Q: What does r²SCAN give for an N atom (bonded to 5 Ti at 2.04 to 2.17 Å; 4.0 Å from the defect's centre; in the electrode's outer plane) at La on Al's site (3.6 Å into the amorphous Al2O3 from the electrode's outer plane) in a stack of amorphous Al2O3 between TiN(001) electrodes with 5.2 more O per nm² (remark: one small model of the interface; the stack has a lower, rebuilt form; includes a wider rearrangement of the stack; atoms move off their sites)?
A: The Bader charge of N (ground state) is -1.67 e.

Q: What does r²SCAN give for the P(Si)-V(N) associate in β-Si3N4 in P6_3/m, No. 176 (charge +2, on the N site with 3 Si at 1.73 to 1.74 Å, atom: N with 1 P at 1.72 Å and 2 Si at 1.77 to 1.80 Å, 1.7 Å from the defect) (remark: the vacancy's electrons may be shared out unevenly)?
A: The Bader charge of N (ground state) is -2.19 e and the change in the Bader charge of N (from the perfect crystal) is 0.12 e.

Task: estimate the r²SCAN on r²SCAN+rVV10 geometries result for an N atom (bonded to H, C and N) of intact adsorbed 1,2,4-triazole on dried a-SiO2 slab with a free OH coverage of 1.4 nm⁻² and strained Si exposed at the surface (θ = 0.69 nm⁻²) (remark: one small patch, and a learned potential made the glass; the surface is metastable, as it has a lower form; less sure, as electrons probably drifted into a level that the hole pulls down).
Answer: Bader charge of N (with the core hole, counting its charge) -0.95 e and adsorbate's gain of Bader electrons with the core hole (which overstates the charge transfer) 0.14

Q: What does r²SCAN on r²SCAN+rVV10 geometries give for an N atom (bonded to 2 H and C, and to Ru of the surface) of intact adsorbed tBuNH2 on adsorbate-free Ru(0001) (θ = 0.99 nm⁻²)?
A: The Bader charge of N (ground state) is -1.17 e, the Bader charge of N (with the core hole, counting its charge) is -1.27 e and the adsorbate's gain of Bader electrons with the core hole (which overstates the charge transfer) is 0.49.

Task: estimate the r²SCAN on r²SCAN+rVV10 geometries result for an N atom (in C6H18N3Sn; bonded to 2 C and Sn) of reacted Sn(NMe2)4 (split into C6H18N3Sn (on Ir) and C2H6N (on Ir)) on bare Ir(111) (coverage 0.98 per nm²) (remark: other products may be lower; the hole is probably overscreened in this small cell; a charge-transfer final state, so the main line may lie higher).
Answer: Bader charge of N (with the core hole, counting its charge) -1.17 e and adsorbate's gain of Bader electrons with the core hole (which overstates the charge transfer) 0.80

Task: estimate the r²SCAN on r²SCAN+rVV10 geometries result for a surface N atom (bonded to 3 Al; level with the surface's top heavy atom; one of 6 alike) of bare AlN(10-10).
Answer: Bader charge of N (ground state) -2.32 e and Bader charge of N (with the core hole, counting its charge) -1.70 e

Task: estimate the r²SCAN result for the N(Ge)-O(i) associate in Ge (at the measured lattice, charge +1, atom: N with 4 Ge at 2.04 to 2.16 Å, part of the defect).
Answer: Bader charge of N (ground state) -1.31 e

Q: What does r²SCAN on r²SCAN+rVV10 geometries give for an N atom (bonded to 2 H and N, and to Al of the surface) of intact adsorbed N2H4 on amorphous Al2O3 surface with F at an areal density of 7.2 atoms/nm² (θ = 0.90 nm⁻²) (remark: one small patch, and a learned potential made the glass; the surface is metastable, as it has a lower form)?
A: The Bader charge of N (ground state) is -0.95 e, the Bader charge of N (with the core hole, counting its charge) is -1.01 e and the adsorbate's gain of Bader electrons with the core hole (which overstates the charge transfer) is 0.11.

Task: estimate the r²SCAN on r²SCAN+rVV10 geometries result for an N atom (in C6H20N3Sn, which has no bond to the surface; bonded to H, 2 C and Sn; donating an H bond to O; one of 2 alike) of reacted Sn(NMe2)4 (split into C6H20N3Sn (with H2 from the slab, with no bond to the surface) and C2H7N (with H from the slab, with no bond to the surface)) on (111)-oriented TiN with O on every N site of the next growth layer and H attached to one of every three such O atoms (θ = 1.08 nm⁻²) (remark: an idealized termination; other products may be lower; the hole is probably overscreened in this small cell).
Answer: Bader charge of N (with the core hole, counting its charge) -1.22 e and adsorbate's gain of Bader electrons with the core hole (which overstates the charge transfer) 0.26

Q: What does r²SCAN give for interstitial N next to interstitial N in wurtzite GaN in P63mc (charge 0)?
A: The Bader charge of N (one atom 3.3 Å from the defect's centre) is -1.61 e and the Bader charge of Ga (one atom 4.3 Å from the defect's centre) is 1.61 e.

Task: estimate the r²SCAN on r²SCAN+rVV10 geometries result for an N atom (bonded to 2 C and Zr, and to Si of the surface; one of 2 alike) of intact adsorbed ZrCp(NMe2)3 on bare Si(100), with buckled dimers (p(2×2)) (coverage 0.85 per nm²) (remark: partly dissociated, with a bond stretched by over 18%).
Answer: Bader charge of N (ground state) -1.47 e, Bader charge of N (with the core hole, counting its charge) -1.32 e, adsorbate's gain of Bader electrons with the core hole (which overstates the charge transfer) 0.22 and range of the initial-state N 1s shifts over the like atoms (highest less lowest) 0.09 eV

Q: What does r²SCAN on r²SCAN+rVV10 geometries give for an N atom (bonded to 2 C and Si) of intact adsorbed SiH3(NiPr2) on amorphous HfO2 with a surface OH density of 6.7 nm⁻² (θ = 0.84 nm⁻²) (remark: one small patch, and a learned potential made the glass)?
A: The Bader charge of N (ground state) is -1.54 e, the Bader charge of N (with the core hole, counting its charge) is -1.33 e and the adsorbate's gain of Bader electrons with the core hole (which overstates the charge transfer) is 0.11.